## ordered Mg0.5Zn0.5Te (Pna21), (0 1 0)-oriented surface, d_slab = 8.9 Å
HISS results
calculated lowest direct bandgap: 3.583 eV

## ordered La3SnTe1.5S0.5 (P-1), neutral V_La defect (next to 3 Sn and 3 Te), 36-atom host supercell
HSE06 results
electronic density of states near the Fermi level (within about 0.4 eV): 0.303 states/eV per atom

## Nb4Ir3Rh (Pmmm), neutral Ir vacancy (next to 4 Ir and 8 Nb), 32-atom cell
SOGGA results
electronic density of states near the Fermi level (within about 0.4 eV): 0.857 states/eV per atom

## CNi3 (P6322), (11-20)-oriented surface, d_slab = 9.0 Å
HISS results
remark: doubtful: it includes the strain energy of another functional's geometry
γ_surf: 2.37 J/m2

## Bi3S2Te (P-3m1), neutral V_Bi defect (next to 6 S), 48-atom host supercell
HSE06+D3(BJ) results
calculated HOMO-LUMO gap: 0.000 eV

## AlPd3 (P4/mbm), Au_Pd defect (site 1 of 3), site fraction 1/24
r²SCAN results
electronic density of states near the Fermi level (within about 0.4 eV): 0.514 states/eV per atom

## Al5FeHf (P4/mmm), Mo_Fe defect, site fraction 1/4
mBEEF results
electronic density of states near the Fermi level (within about 0.4 eV): 0.430 states/eV per atom

## B2Hf2Mn (P4/mbm), (1 0 1)-oriented surface, d_slab = 7.3 Å
PBEsol results
electronic density of states near the Fermi level (within about 0.2 eV): 0.611 states/eV per atom
DOS spin polarization near E_F: -14.47 %
maximum spin magnetic moment on a single atom: 2.807 μB

## NiAg2Cu4 (R3m)
PBEsol results
formation enthalpy: 0.12 eV/atom

## Sc4FeZn3 (P4/mmm), (110) surface, 6.8 Å film
HSE06 results
electronic density of states near the Fermi level (within about 0.2 eV): 0.512 states/eV per atom
DOS spin polarization near E_F: 4.96 %
maximum spin magnetic moment on a single atom: 2.720 μB

## AlMgRu4Sc2 (P4/mmm), Ge_Al defect, site fraction 1/4
AM05 results
electronic density of states near the Fermi level (within about 0.4 eV): 1.003 states/eV per atom

## Bi2S3 (R-3c)
HSE06 results
formation enthalpy: -0.32 eV/atom
experimental value: Bi2S3 (orthorhombic, Pnma): formation enthalpy = -143.1 kJ/mol, or -0.2966 eV/atom (298 K)

## ordered In0.625Ga0.375Se0.875S0.125 (P1), neutral Se_i defect, 32-atom host supercell, chemical potentials taken from the elemental phases
LDA results
remark: doubtful: it includes the strain energy of another functional's geometry
formation energy: 1.72 eV

## AlAuLiSc (F-43m)
PBEsol results
elastic tensor component C44: 90.34 GPa
Voigt-Reuss-Hill Poisson ratio ν_VRH: 0.240
polycrystalline longitudinal elastic wave velocity v_l: 5.081 km s⁻¹
isotropic aggregate V_S: 2.972 km s⁻¹
Debye temperature from elastic constants: 388.4 K

## In2Pt3 (P63/mmc), Y_Pt defect, site fraction 1/24
PBEsol results
electronic density of states near the Fermi level (within about 0.4 eV): 0.278 states/eV per atom

## ZrSHCl (R3m), sheet, 1 layer
r2SCAN+D3(BJ) results
cleavage energy: 0.36 J/m2

## Sc2InN3 (P2/m), Ga substituting for In, 1 in 4
TM results
remark: doubtful: it includes the strain energy of another functional's geometry
substitution energy: -0.34 eV

## half-Heusler RhSbZr, Pb_Sb defect, 12.5% Pb doping
r²SCAN results
unit-cell edge length a: 6.313 Å
average distance from the dopant site to its 4 nearest neighbors: 2.786 Å
ΔV/V (per-atom volumes): 0.710 %

## Pd6Pt2Rh (Immm)
r2SCAN+SOC results
calculated electronic band gap: 0.00 eV

## In2Sb4SnZn (I-42m), (1 0 0)-oriented surface, d_slab = 16.0 Å
HSE06 results
CBM depth below vacuum: 4.41 eV

## Ga2GeSe (I-42d), (1 1 0)-oriented surface, d_slab = 4.0 Å
HISS results
calculated electronic band gap: 2.19 eV

## Ba3LaO4 (C2/m), neutral N_i defect, 32-atom host supercell, chemical potentials taken from the elemental phases
HSE06 results
remark: doubtful: it includes the strain energy of another functional's geometry
formation energy: -0.33 eV

## Y2C (Fd-3m), (001) surface, 12.8 Å film
r²SCAN results
electronic density of states near the Fermi level (within about 0.2 eV): 0.668 states/eV per atom

## Ni2Pd (P-3m1)
vdW-DF2 results
magnetic moment per atom: 0.49 Bohr magnetons per atom